yttrium molybdate [No. 32] by DFT (r2SCAN) => bandgap pressure coefficient αP 11.0 meV/GPa, calculated V(dE_g/dV) -0.50 eV, calculated volume deformation potential of the minimum direct band gap -0.64 eV, incompressibility K 45.6 GPa
Ca2MnTaO6 [No. 2] by r2SCAN+U => bandgap pressure coefficient αP -19.2 meV/GPa, calculated V(dE_g/dV) 3.08 eV, calculated volume deformation potential of the minimum direct band gap 2.86 eV, normalized volume derivative of the magnetic moment, (V/M)(dM/dV) 0.24, incompressibility K 160 GPa